1. zinc-blende BAs, Bi incorporated on the B sublattice (BiB), charge +2, atom: B with 4 As at 2.05 to 2.08 Å, 3.5 Å from the defect: PBEsol ΔSCF on r2SCAN geometries (remark: such values missed their lab check, which had only other elements; one k-point can split like atoms by about 0.3 eV) B 1s binding energy shift with respect to the pristine bulk 0.84 eV
2. TMS-functionalized α-cristobalite SiO2(101) with 2.4 O-TMS and 2.4 OH per nm², B atom (bonded to 3 H, and to O of the surface) of intact adsorbed BH3, areal coverage of 0.61 per square nanometer: r2SCAN ΔSCF on r2SCAN+rVV10 geometries (remark: not checked against measurements; one of several forms of this termination; at best metastable, as a reacted form is lower) XPS chemical shift of B 1s vs. B bonded to 3 H in BH3(g) -3.83 eV, initial-state contribution to the B 1s core-level shift relative to B bonded to 3 H in gas-phase BH3 -1.61 eV, final-state contribution to the B 1s core-level shift relative to B bonded to 3 H in gas-phase BH3 -2.22 eV
3. h-BN (P63/mmc), Mg–C complex (MgB–CN), at the measured lattice, charge 0, atom: B with 2 N at 1.42 to 1.47 Å and 1 C at 1.47 Å, 1.5 Å from the defect: HSE06 ΔSCF on r2SCAN geometries (remark: such values missed their lab check, which had only other elements) B 1s binding energy shift with respect to the pristine bulk -0.90 eV
4. adsorbate-free Mo (110) facet, B atom (in B2H5; bonded to 3 H and B, and to 3 Mo of the surface) of the adsorbed product of the step B2H6 → H* + B2H5* (B2H6 dissociates at its B-H bond), areal coverage of 0.89 per square nanometer: PBEsol ΔSCF on r2SCAN+rVV10 geometries (remark: not checked against measurements; the product may have lower forms) vacuum-referenced B 1s binding-energy shift (work function of the adsorbate-free surface added) vs. gas-phase B2H6 (B bonded to 4 H and B) -2.51 eV
5. pristine TiN (100) facet, B atom (in B2H5; bonded to 4 H and B) of the adsorbed product of the step B2H6 → H* + B2H5* (B2H6 dissociates at its B-H bond), areal coverage of 0.86 per square nanometer: RPBE ΔSCF on r2SCAN+rVV10 geometries (remark: not checked against measurements; the product may have lower forms) vacuum-referenced B 1s binding-energy shift (work function of the adsorbate-free surface added) vs. gas-phase B2H6 (B bonded to 4 H and B) -4.50 eV
6. rock-salt MgO, vacancy–B complex (VMg–BMg), charge -1, atom: B with 3 O at 1.39 to 1.46 Å and 2 Mg at 2.39 Å, part of the defect: r2SCAN ΔSCF (remark: such values missed their lab check, which had only other elements) B 1s core-level shift with respect to B_Mg in the +1 charge state -1.22 eV, B 1s BE shift due to initial-state effects, relative to the B-on-Mg defect at q = +1 -1.28 eV, final-state component of the B 1s CLS (vs. B_Mg with q = +1) 0.06 eV